DFT results

- am-InGaZnO4, Zn atom (bonded to 4 O; 2.42 Å from the defect) at interstitial H (charge +1; as a hydroxyl; nearest metals Zn at 2.4 Å, Ga at 2.5 Å, In at 2.8 Å, In at 2.9 Å and Zn at 2.9 Å): r2SCAN (remark: not checked against measurements; a learned potential made the glass; includes a lasting rearrangement of the glass; without the cell's charged background, about 0.2 eV higher per unit of positive charge; with the core hole its sign may differ) initial-state Zn 1s core-level shift (CLS) from the mean Zn binding energy in the defect-free film 0.20 eV, Zn 1s binding energy shift in the initial-state approximation, relative to the same atom without the defect 0.12 eV